Computed values

DFT-HSE06 predicts that beta-rubidium silanide has a volume of 18.8 Å³/atom.
DFT-PBEsol gives Ir1 Mo3 Ta4 (space group Pmmm, orthorhombic) a volume of 16.2 Å³/atom.
DFT-PBEsol predicts that MnIr3 (space group P63/mmc) (remark: not the ground state) has a volume of 13.3 Å³/atom.
DFT-r2SCAN predicts that Na2TlPO4 (space group I-42m) has a volume of 14.5 Å³/atom.
SevenNet-0 (machine-learned potential) predicts that NbFe3 (space group Pm-3m) has a volume of 12.9 Å³/atom.
r²SCAN+SOC predicts that Ag1 Bi2 Pt1 (space group P-3m1, trigonal) has a volume of 24.6 Å³/atom.
vdW-DF-C09 predicts that Li2AgAsSe2S2 (space group Fmm2) has a volume of 22.4 Å³/atom.
DFT-PBEsol predicts that C2 Ce1 Co1 (space group Cc, monoclinic) has a volume of 12.2 Å³/atom.
DFT-r2SCAN gives ordered Mg0.5Zn0.5Sc (space group Fm-3m, cubic) a volume of 20.6 Å³/atom.
PET-OMat-S (machine-learned potential) predicts that Co1 Sn8 (space group P-62m, hexagonal) has a volume of 25.9 Å³/atom.
r²SCAN+D3(BJ) gives Br6 Li2 U1 (space group P-31c, trigonal) (remark: not the ground state) a volume of 28.6 Å³/atom.
rigid-ion Morse (force field) gives Ba1 Mg2 O7 Ti2 (space group Cmm2, orthorhombic) a volume of 11.9 Å³/atom.